First-principles data

TiAs in Fm-3m, -4.5% biaxial strain in the (001) plane, other dimensions held; optB88-vdW; lowest zone-centre optic mode frequency (negative when imaginary): 244.0 cm-1
ordered SrTi0.5Hf0.5O3 in I4/m, No. 87; PBE; lowest zone-centre optic mode frequency (negative when imaginary): -33.30 cm-1
BN in P-6m2, No. 187, +1% biaxial strain in the (0001) plane; rev-vdW-DF2; lowest zone-centre optic mode frequency (negative when imaginary): 52.12 cm-1
Ga2Ag2Ce in I4/mmm, No. 139; PET-OMat-S (machine-learned potential); lowest zone-centre optic mode frequency (negative when imaginary): 64.50 cm-1
Mo2WN3 in C2/m, No. 12; SevenNet-0 (machine-learned potential); lowest zone-centre optic mode frequency (negative when imaginary): 62.22 cm-1
MgZnO2 in Pmc21, +1% uniaxial strain along [100]; PBEsol; lowest zone-centre optic mode frequency (negative when imaginary): 97.61 cm-1; mean clamped-ion dielectric constant: 3.772; mean long-wavelength refractive index: 1.942
Sn2PbSe3 in P-3m1, No. 164, -1.5% uniaxial strain along [0001]; PBEsol; lowest zone-centre optic mode frequency (negative when imaginary): 43.20 cm-1
HfO2 in P42/nmc, +2% biaxial strain in the (110) plane, other dimensions held; PBEsol; lowest zone-centre optic mode frequency (negative when imaginary): 30.59 cm-1
Al4TeSeS2 in P3m1, at 3 GPa; PET-OMAD-S+D3(BJ) (machine-learned potential); lowest zone-centre optic mode frequency (negative when imaginary): 30.98 cm-1
PbCd7 in P4/mmm, No. 123; PET-OMat-S (machine-learned potential); lowest zone-centre optic mode frequency (negative when imaginary): 24.96 cm-1
TiTaN2 in P4/mmm, No. 123, +1.6% biaxial strain in the (001) plane; revPBE; lowest zone-centre optic mode frequency (negative when imaginary): 142.1 cm-1
Al6P2As3Sb in Cm, -0.8% uniaxial strain along [001]; GFN1-xTB (tight binding); lowest zone-centre optic mode frequency (negative when imaginary): 45.22 cm-1